compound  space group  case  lab value  functional  remark  result
Ag1 In1 Te3 Zr1(0 1 0) surface  #11  thickness t = 10.2 Å  -  r2SCAN  doubtful: so small a gap may close between the k-points  calculated bandgap energy 0.1 eV
ordered AlGaSe2Te0.5S0.5  #1  -  -  M06-2X  -  calculated bandgap energy 5.2 eV
Ca1 Cu9 Sc2  #12  Va_Sc^{0}, supercell size: 36 atoms, reference: pure elements  -  HSE06  doubtful: it includes the strain energy of another functional's geometry  defect formation enthalpy ΔH_f 1.5 eV
Hf1 Pd1 Si1(0 1 0) surface  #11  thickness t = 5.8 Å  -  HSE12s  -  N(E) within ~0.2 eV of E_F 0.417 states/eV per atom
Ni4 Rh1 Ta1  #216  Rh_Ni^{0}, supercell of 24 atoms  -  r2SCAN  -  avg. 1NN radial relaxation around the defect (+ outward, − inward) 0.042 Å; max. displacement of host atoms 0.047 Å
O6 Ru1 Sr1 Te1  #149  Va_O^{0}, supercell of 27 atoms  -  PBEsol  -  total spin magnetic moment of the cell 6 Bohr magnetons; largest on-site spin moment 1.218 Bohr magnetons
C2 In1 Si1 Zr4  #187  Zr_In^{0}, supercell of 32 atoms  -  SG4  -  N(E) within ~0.4 eV of E_F 0.445 states/eV per atom
Ca7 O4 Pb1 Po4  #121  -  -  PET-MAD-S 1.6 (machine-learned potential)  -  bulk modulus 55 GPa
Ag5 Nb2 Pd3 Pt2  #8  -  -  r2SCAN  -  aggregate shear-wave velocity V_S 1.948 km/s; elastic-constant Debye temperature T_D 258.1 K
Hg2 S4 Si1(1 0 1) surface  #121  thickness t = 5.0 Å  -  HSE06  -  calculated bandgap energy 3.2 eV
BaCuSeF  P4/nmm  (100) surface, 8.3 Å film  BaCuSeF (P4/nmm): band gap 3.0 eV (298 K, bulk sample, undoped)  vdW-DF2  -  calculated min. direct gap 1.215 eV
N4 Ta1 Ti4 V3  #107  -  -  r2SCAN  -  volume per atom 12 Å^3/atom
Cs3 Ir1 O4  #139  -  -  HLE17  -  largest on-site spin moment 0.918 Bohr magnetons
scheelite-type LuVO4  I41/a  Sr substituting for Lu, 1 in 4  undoped LuVO4 (I41/amd): band gap 3.8 eV (single crystal)  HSE06  -  calculated width of the largest electronic gap close to E_F 3.468 eV; calculated gap between the highest occupied and lowest unoccupied levels 0.292 eV; total spin magnetic moment of the cell 1 Bohr magnetons; largest on-site spin moment 0.312 Bohr magnetons
Zr4CrZn3  P4/mmm  (110) surface, 4.6 Å film  -  HISS  -  total magnetic moment per atom 0.3 μB per atom
Ge1 Mg1 Y1(0 0 1) surface  #139  thickness t = 15.1 Å  -  r2SCAN  -  work function Φ 3.0 eV
Au1 Pd8(1 0 0) surface  #139  thickness t = 12.4 Å  -  WC  -  work function Φ 4.8 eV
CdZn3Te4  P1  Ga substituting for Cd, 1 in 4  -  r2SCAN  doubtful  substitution energy 1.2 eV
Br4 Cs2 F2 Ta1(1 1 0) surface  #12  thickness t = 18.3 Å  -  PBEsol  -  work function Φ 3.4 eV
Cs1 Hg1 Na1 Te2  #12  Va_Na^{0}, supercell size: 30 atoms, reference: pure elements  -  SevenNet-0 (machine-learned potential)  -  defect formation enthalpy ΔH_f 1.8 eV
Al3 Ga4 N5 P2  #8  Va_Al^{0} (site 1 of 3), supercell of 28 atoms  -  B1WC  doubtful: the moment doesn't fit the electron count, so bands are partly filled on this k-mesh  total spin magnetic moment of the cell 0.500 Bohr magnetons; largest on-site spin moment 0.088 Bohr magnetons
Ga4 Pd1 Sr2 Zn3  #21  In_Zn (5-fold site), sublattice concentration 1/9  -  PET-OMAD-S (machine-learned potential)  -  substitution energy 0.1 eV
Ca2 Cd1 O3  #71  -  -  SevenNet-l3i5+D3(BJ) (machine-learned potential)  without LO-TO splitting  top zone-centre optical mode 407 cm^-1
NbPtAu  Cmcm  (001) surface, 6.9 Å film  -  r2SCAN  -  N(E) within ~0.2 eV of E_F 1.140 states/eV per atom